Calculated properties

compound	space group	case	functional	surface energy γ [J m-2]
MgHf3	Pm-3m	(2 2 1) surface	r2SCAN	1.88